Simulation summary

Mn2NiPtSb2 [R3m, No. 160] by DFT-r2SCAN -> main component Vzz of the EFG tensor at Ni -0.31 ×10²¹ V/m², ηQ(Ni) 0.00, magnitude of the Ni quadrupole coupling constant 1.20 MHz, highest nuclear quadrupole resonance frequency of nickel 0.599 MHz
PbLaCoSbO6 [Pc, No. 7] by r2SCAN+U -> main component Vzz of the EFG tensor at Pb -11.8 ×10²¹ V/m², ηQ(Pb) 0.68, main component Vzz of the EFG tensor at La -11.2 ×10²¹ V/m², ηQ(La) 0.30, magnitude of the La quadrupole coupling constant 56.0 MHz, highest nuclear quadrupole resonance frequency of lanthanum 11.9 MHz
HoErO2Se [P21/m, No. 11] by DFT-r2SCAN -> main component Vzz of the EFG tensor at Se 5.33 ×10²¹ V/m², ηQ(Se) 1
TaMo2B4 [Immm, No. 71] by DFT-r2SCAN -> main component Vzz of the EFG tensor at Ta 6.24 ×10²¹ V/m², ηQ(Ta) 0.02, magnitude of the Ta quadrupole coupling constant 478 MHz, highest nuclear quadrupole resonance frequency of tantalum 103 MHz, main component Vzz of the EFG tensor at Mo 3.25 ×10²¹ V/m², ηQ(Mo) 0.24
YNiSi [P-6m2, No. 187] by DFT-r2SCAN -> main component Vzz of the EFG tensor at Si 1.72 ×10²¹ V/m², ηQ(Si) 0.00
K2CuCrSe4 [Fddd] by r2SCAN+rVV10 -> main component Vzz of the EFG tensor at K 0.60 ×10²¹ V/m², ηQ(K) 0.13, magnitude of the K quadrupole coupling constant 0.879 MHz, highest nuclear quadrupole resonance frequency of potassium 0.441 MHz, main component Vzz of the EFG tensor at Cu -2.74 ×10²¹ V/m², ηQ(Cu) 0.28
Y2PdAg6 [C2/m, No. 12] by DFT-r2SCAN -> main component Vzz of the EFG tensor at Y 1.52 ×10²¹ V/m², ηQ(Y) 0.07, main component Vzz of the EFG tensor at Pd -15.1 ×10²¹ V/m², ηQ(Pd) 0.25, magnitude of the Pd quadrupole coupling constant 242 MHz, highest nuclear quadrupole resonance frequency of palladium 71.6 MHz
SrPtSn2 [Cmcm, No. 63] by DFT-r2SCAN -> main component Vzz of the EFG tensor at Sr 3.04 ×10²¹ V/m², ηQ(Sr) 0.24, magnitude of the Sr quadrupole coupling constant 22.4 MHz, highest nuclear quadrupole resonance frequency of strontium 3.71 MHz
K2CdZn2S4 [C2/m, No. 12] by DFT-r2SCAN -> main component Vzz of the EFG tensor at K 0.65 ×10²¹ V/m², ηQ(K) 0.92, magnitude of the K quadrupole coupling constant 0.943 MHz, highest nuclear quadrupole resonance frequency of potassium 0.534 MHz, main component Vzz of the EFG tensor at Cd 18.6 ×10²¹ V/m², ηQ(Cd) 0.08
Ca3SbN [P63/mmc, No. 194] by DFT-r2SCAN -> main component Vzz of the EFG tensor at Ca 3.41 ×10²¹ V/m², ηQ(Ca) 0.01, magnitude of the Ca quadrupole coupling constant 3.36 MHz, highest nuclear quadrupole resonance frequency of calcium 0.720 MHz, main component Vzz of the EFG tensor at Sb 9.28 ×10²¹ V/m², ηQ(Sb) 0.00
SrLuIO6 [P-31c, No. 163] by DFT-r2SCAN -> main component Vzz of the EFG tensor at Sr -0.92 ×10²¹ V/m², ηQ(Sr) 0.00, magnitude of the Sr quadrupole coupling constant 6.81 MHz, highest nuclear quadrupole resonance frequency of strontium 1.13 MHz, main component Vzz of the EFG tensor at Lu 23.4 ×10²¹ V/m², ηQ(Lu) 0.00
Mn2Nb3VO12 [Pc, No. 7] by r2SCAN+U -> main component Vzz of the EFG tensor at V 4.33 ×10²¹ V/m², ηQ(V) 0.38, magnitude of the V quadrupole coupling constant 5.44 MHz, highest nuclear quadrupole resonance frequency of vanadium 1.15 MHz
CaV2Ga4 [I4/mmm, No. 139] by DFT-r2SCAN -> main component Vzz of the EFG tensor at Ca 1.59 ×10²¹ V/m², ηQ(Ca) 0.00, magnitude of the Ca quadrupole coupling constant 1.57 MHz, highest nuclear quadrupole resonance frequency of calcium 0.335 MHz, main component Vzz of the EFG tensor at V -4.33 ×10²¹ V/m², ηQ(V) 0.00
TlSrTaS4 [P21/m] by r2SCAN+rVV10 -> main component Vzz of the EFG tensor at Ta -10.2 ×10²¹ V/m², ηQ(Ta) 0.57, magnitude of the Ta quadrupole coupling constant 782 MHz, highest nuclear quadrupole resonance frequency of tantalum 162 MHz
C2H10Ga2Ge4N2O12 [P-1, No. 2] by r2SCAN+rVV10 -> main component Vzz of the EFG tensor at N 2.47 ×10²¹ V/m², ηQ(N) 0.69, magnitude of the N quadrupole coupling constant 1.22 MHz, highest nuclear quadrupole resonance frequency of nitrogen 1.13 MHz, main component Vzz of the EFG tensor at Ga -3.26 ×10²¹ V/m², ηQ(Ga) 0.42
K5BaZrAs4 [Cc, No. 9] by r2SCAN+rVV10 -> main component Vzz of the EFG tensor at Ba -9.86 ×10²¹ V/m², ηQ(Ba) 0.10, magnitude of the Ba quadrupole coupling constant 56.3 MHz, highest nuclear quadrupole resonance frequency of barium 28.2 MHz, main component Vzz of the EFG tensor at Zr -1.86 ×10²¹ V/m², ηQ(Zr) 0.74